Computed values

[GGA-PBEsol] tetragonal La₂Cr₂O₃Te₂ in I4/mmm (remark: not the ground state): formation energy from the elements = -1.90 eV per atom
[r²SCAN+D3(BJ)-ATM] trigonal BaBiAsO₆ in P312: formation energy from the elements = -1.71 eV per atom
[MACE-MPA-0 (machine-learned potential)] B19 MoPt: formation energy from the elements = -0.33 eV per atom
[optB88-vdW] rhombohedral Ca₂Pd₃In in R3̄m: formation energy from the elements = -0.72 eV per atom
[r²SCAN] TiRu3O8 in Immm: formation energy from the elements = -1.66 eV per atom
[PET-OMat-S (machine-learned potential)] rhombohedral SrIn₃ in R3̄m (remark: doubtful: it relaxed to a cell whose proportions differ from the given one's by over 8%): formation energy from the elements = -0.29 eV per atom
[r²SCAN] monoclinic YLuGe₂O₇ in C2: formation energy from the elements = -2.83 eV per atom
[AM05] hexagonal CaAlSbO in P6₃mc (remark: doubtful: it includes the strain energy of another functional's geometry): formation energy from the elements = -1.57 eV per atom